We ran r2SCAN on an O atom (bonded to 4 Zn; 3.06 Å from the defect) at an O vacancy (charge +2; the missing O was bonded to 1 In, 1 Ga and 1 Zn; nearest metals Zn at 2.3 Å, In at 2.6 Å, Ga at 2.7 Å, Zn at 3.2 Å and In at 3.4 Å) in amorphous InGaZnO4 (remark: such values missed their lab check; a learned potential made the glass) and found that its ¹⁷O quadrupole coupling C_Q (eQV_zz/h) is -2.59 MHz and its asymmetry ηQ of the quadrupole coupling tensor is 0.82.